First-principles data

According to PET-OMat-S (machine-learned potential), NiInSn (space group Ima2) has a Hill shear modulus of 32.37 GPa, a VRH-averaged elastic modulus E of 85.71 GPa, a ν_VRH of 0.324, a vL (polycrystal) of 3.822 km/s, a polycrystalline shear wave velocity of 1.951 km/s and a Debye temperature ΘD from the average sound velocity of 243.8 K.
At the PET-MAD-S 1.6 (machine-learned potential) level, As2Ba2Sr (space group P-3m1) shows a Hill shear modulus of 15.51 GPa, a VRH-averaged elastic modulus E of 40.46 GPa, an elastic stiffness c11 of 59.62 GPa, an elastic stiffness c12 of 30.38 GPa, an elastic stiffness c13 of 23.70 GPa and an elastic stiffness c33 of 42.59 GPa.
According to EAM (force field), Ag3Zr (space group P63/mmc) has a Hill shear modulus of 20.69 GPa, a VRH-averaged elastic modulus E of 58.33 GPa, an elastic stiffness c11 of 133.8 GPa, an elastic stiffness c12 of 109.2 GPa, an elastic stiffness c13 of 72.99 GPa and an elastic stiffness c33 of 191.0 GPa.
According to MACE-MPA-0 (machine-learned potential), AuNiPt8 (space group P4/m) has a Hill shear modulus of 55.10 GPa, a VRH-averaged elastic modulus E of 153.0 GPa, an ω_max(Γ) of the simulation cell of 175.7 1/cm, an excess enthalpy over a mechanical mixture of I4/m Pt4Au and I4/m Pt4Ni of 1.937 meV per atom, a ν_VRH of 0.389 and a vL (polycrystal) of 3.940 km/s.
According to PET-OMAD-S (machine-learned potential), Hf3MoRu2 (space group P4/mmm) has a Hill shear modulus of 73.51 GPa, a VRH-averaged elastic modulus E of 193.8 GPa, an elastic stiffness c11 of 313.8 GPa, an elastic stiffness c12 of 117.6 GPa, an elastic stiffness c13 of 109.1 GPa and an elastic stiffness c33 of 302.8 GPa.
At the DFT-r2SCAN level, BaN2Ti (space group P4/nmm) shows a Hill shear modulus of 49.51 GPa, a VRH-averaged elastic modulus E of 129.4 GPa, an elastic stiffness c11 of 193.3 GPa, an elastic stiffness c12 of 139.5 GPa and an elastic stiffness c13 of 63.83 GPa.
At the PET-MAD-S 1.6 (machine-learned potential) level, SrMgGaGe2 (space group I-4m2) shows a Hill shear modulus of 22.97 GPa, a VRH-averaged elastic modulus E of 59.84 GPa, an elastic stiffness c11 of 90.98 GPa, an elastic stiffness c12 of 21.38 GPa, an elastic stiffness c13 of 35.28 GPa and an elastic stiffness c33 of 89.47 GPa.
At the PET-OMat-S (machine-learned potential) level, BaCuNiSi (space group P-6m2) shows a Hill shear modulus of 24.11 GPa, a VRH-averaged elastic modulus E of 64.35 GPa, an elastic stiffness c11 of 146.9 GPa, an elastic stiffness c12 of 59.78 GPa, an elastic stiffness c13 of 22.95 GPa and an elastic stiffness c33 of 100.2 GPa.
According to SevenNet-0 (machine-learned potential), AgNbPtRh (space group I-4m2) has a Hill shear modulus of 36.96 GPa, a VRH-averaged elastic modulus E of 104.7 GPa, an elastic stiffness c11 of 241.3 GPa, an elastic stiffness c12 of 168.0 GPa, an elastic stiffness c13 of 206.7 GPa and an elastic stiffness c33 of 253.3 GPa.
According to PET-MAD-S 1.6 (machine-learned potential), AlV2 (space group Cmcm) has a Hill shear modulus of 56.04 GPa, a VRH-averaged elastic modulus E of 148.2 GPa, a ν_VRH of 0.323, a vL (polycrystal) of 6.436 km/s, a polycrystalline shear wave velocity of 3.293 km/s and a Debye temperature ΘD from the average sound velocity of 457.8 K.
According to PET-OMat-S+D3(BJ) (machine-learned potential), Br4S4TiZr (space group C2) has a Hill shear modulus of 13.14 GPa, a VRH-averaged elastic modulus E of 33.05 GPa, an ω_max(Γ) of the simulation cell of 544.4 1/cm, an excess enthalpy over a mechanical mixture of C2/m ZrS2Br2 and C2/m TiS2Br2 of 6.165 meV per atom and a ν_VRH of 0.257.
At the PET-OMAD-S (machine-learned potential) level, Ba2La2STe3 (space group Cm) shows a Hill shear modulus of 22.91 GPa, a VRH-averaged elastic modulus E of 59.07 GPa, an ω_max(Γ) of the simulation cell of 200.3 1/cm, an excess enthalpy over a mechanical mixture of R-3m BaLaTe2 and R-3m BaLaS2 of 9.390 meV per atom, a ν_VRH of 0.289 and a vL (polycrystal) of 3.619 km/s.
According to SevenNet-0 (machine-learned potential), O5Sb2Zr (space group Cmc21) has a Hill shear modulus of 22.37 GPa, a VRH-averaged elastic modulus E of 54.40 GPa, a ν_VRH of 0.216, a vL (polycrystal) of 3.379 km/s, a polycrystalline shear wave velocity of 2.035 km/s and a Debye temperature ΘD from the average sound velocity of 266.2 K.
According to PET-OMAD-S (machine-learned potential), O3SSi2 (space group C2) has a Hill shear modulus of 27.98 GPa, a VRH-averaged elastic modulus E of 62.47 GPa, an ω_max(Γ) of the simulation cell of 1040 1/cm, an excess enthalpy over a mechanical mixture of I-42d SiS2 and I-42d SiO2 of 55.40 meV per atom, a ν_VRH of 0.116 and a vL (polycrystal) of 5.337 km/s.
According to PET-OMat-S (machine-learned potential), Mo3Ni (space group Pm-3n) has a Hill shear modulus of 84.99 GPa, a VRH-averaged elastic modulus E of 227.8 GPa, an elastic stiffness c11 of 395.5 GPa, an elastic stiffness c12 of 159.4 GPa, an elastic stiffness c44 of 68.05 GPa and an ω_max(Γ) of the simulation cell of 286.2 1/cm.
According to DFT-PBEsol, ordered Mg0.2Cd0.8O (space group I-4) has a Hill shear modulus of 20.78 GPa, a VRH-averaged elastic modulus E of 58.57 GPa, an elastic stiffness c11 of 128.7 GPa, an elastic stiffness c12 of 91.93 GPa and an elastic stiffness c13 of 101.8 GPa.
At the PET-OMAD-S (machine-learned potential) level, Ag6In3Nb2Ta (space group Cmmm) (remark: doubtful: the cell isn't fully relaxed) shows a Hill shear modulus of 29.02 GPa, a VRH-averaged elastic modulus E of 80.31 GPa, a ν_VRH of 0.384, a vL (polycrystal) of 3.837 km/s, a polycrystalline shear wave velocity of 1.667 km/s and a Debye temperature ΘD from the average sound velocity of 213.9 K.
According to PET-OMAD-S (machine-learned potential), Sr3SeTe2 (space group P-3m1) has a Hill shear modulus of 22.72 GPa, a VRH-averaged elastic modulus E of 56.61 GPa, an elastic stiffness c11 of 66.11 GPa, an elastic stiffness c12 of 19.87 GPa, an elastic stiffness c13 of 26.23 GPa and an elastic stiffness c33 of 57.19 GPa.
At the PET-OMat-S (machine-learned potential) level, CdZr5 (space group Cmmm) shows a Hill shear modulus of 29.32 GPa, a VRH-averaged elastic modulus E of 78.48 GPa, a ν_VRH of 0.338, a vL (polycrystal) of 4.157 km/s, a polycrystalline shear wave velocity of 2.056 km/s and a Debye temperature ΘD from the average sound velocity of 242.7 K.
At the SevenNet-0 (machine-learned potential) level, BeBi4CdGe2 (space group I-4) shows a Hill shear modulus of 5.79 GPa, a VRH-averaged elastic modulus E of 16.49 GPa, an elastic stiffness c11 of 42.52 GPa, an elastic stiffness c12 of 34.31 GPa, an elastic stiffness c13 of 32.30 GPa and an elastic stiffness c33 of 41.44 GPa.
At the PET-OMat-S (machine-learned potential) level, FeGeIrTi (space group I-4m2) shows a Hill shear modulus of 79.89 GPa, a VRH-averaged elastic modulus E of 214.1 GPa, an elastic stiffness c11 of 292.1 GPa, an elastic stiffness c12 of 166.5 GPa, an elastic stiffness c13 of 196.2 GPa and an elastic stiffness c33 of 310.2 GPa.
At the SevenNet-l3i5+D3(BJ) (machine-learned potential) level, AgCsO2 (space group Pmmm) shows a Hill shear modulus of 20.78 GPa, a VRH-averaged elastic modulus E of 54.14 GPa, a ν_VRH of 0.303, a vL (polycrystal) of 3.593 km/s, a polycrystalline shear wave velocity of 1.911 km/s and a Debye temperature ΘD from the average sound velocity of 234.6 K.
According to PET-MAD-S 1.6 (machine-learned potential), Al4RuY5 (space group P4/mmm) has a Hill shear modulus of 42.34 GPa, a VRH-averaged elastic modulus E of 105.0 GPa, an elastic stiffness c11 of 109.0 GPa, an elastic stiffness c12 of 46.38 GPa, an elastic stiffness c13 of 50.82 GPa and an elastic stiffness c33 of 92.75 GPa.
According to SevenNet-l3i5 (machine-learned potential), O6SnTi2 (space group P-31m) has a Hill shear modulus of 92.52 GPa, a VRH-averaged elastic modulus E of 238.9 GPa, an elastic stiffness c11 of 332.1 GPa, an elastic stiffness c12 of 145.9 GPa, an elastic stiffness c13 of 134.3 GPa and an elastic stiffness c33 of 245.7 GPa.